Simulation summary

r²SCAN+rVV10 gives the reaction SiMe2(NMe2)2 → SiMe2(NMe2)* + NMe2* (SiMe2(NMe2)2 = bis(dimethylamino)dimethylsilane) on a-HfO2 (6.7 OH/nm²) (1.19 nm² cell) (remark: one patch of a glass that a learned potential made) a partial charge of the reacting Hf atom at the transition state from Bader analysis of 2.69 e, a partial charge of the reacting O atom at the transition state from Bader analysis of -1.47 e, a partial charge of the reacting Si atom at the transition state from Bader analysis of 3.03 e and a partial charge of the reacting N atom at the transition state from Bader analysis of -1.25 e.